molecular F3Si-OCH3; r²SCAN-D4 (PySCF, basis: jun-cc-pV(Q+d)Z); E_rxn with atomic fluorine: -1.821 eV
molecular H2FSi-OCH3; ωB97M-V (PySCF); E_rxn with atomic fluorine: -1.699 eV
molecular H2FSi-OH; ωB97M-V (PySCF); E_rxn with atomic fluorine: -1.126 eV